## monoclinic ordered InGa0.5Al0.5Se3 (space group No. 15), (010) surface plane, slab thickness = 8.2 Å
HSEsol results
remark: doubtful: it includes the strain energy of another functional's geometry
surface energy: 0.23 J m⁻²

## KZnSb (space group P-6m2), (11-20) surface, 11.2 Å film
r²SCAN results
surface energy: 0.47 J m⁻²

## tetragonal MoPt5Cu4 (space group No. 123), (110) surface plane, slab thickness = 3.9 Å
HSE06 results
remark: doubtful: it includes the strain energy of another functional's geometry
surface energy: 2.06 J m⁻²

## monoclinic ordered Ta0.6Nb0.4W (space group No. 10), (110) surface plane, slab thickness = 7.1 Å
r²SCAN results
surface energy: 3.40 J m⁻²

## tetragonal TiNbMnRu (space group No. 99), (110) surface plane, slab thickness = 19.3 Å
r²SCAN results
surface energy: 2.83 J m⁻²

## trigonal Ti6Pb2O (space group No. 164), (10-10) surface plane, slab thickness = 20.6 Å
vdW-DF2 results
remark: doubtful: it includes the strain energy of another functional's geometry
surface energy: 0.87 J m⁻²

## Pb2CdSSe2 (space group Imm2), (010) surface, 8.9 Å film
PET-OMat-S (machine-learned potential) results
surface energy: 0.19 J m⁻²

## orthorhombic Ni5GeAs2 (space group No. 71), (001) surface plane, slab thickness = 16.8 Å
HISS results
remark: doubtful: it includes the strain energy of another functional's geometry
surface energy: 1.26 J m⁻²